[PET-MAD-S 1.6 (machine-learned potential)] orthorhombic IrNbSi (space group Pnma, #62): ΔE_f = -0.93 eV per atom
[PBEsol+DMFT] AlMn2B2 MAB phase (space group Cmmm, #65): largest screened d-shell local moment in the paramagnetic phase = 0.444 μB, max. d-shell μ_inst = 1.857 μB, quasiparticle mass enhancement = 1.598
[rev-vdW-DF2] trigonal ZnSnSe2 (space group P3m1, #156) (remark: doubtful: the gap is so narrow that the bands may be inverted): CBM effective mass = 0.07 m0
[optB86b-vdW+U] OsN3O3Br (space group P63mc): calculated bandgap = 1.16 eV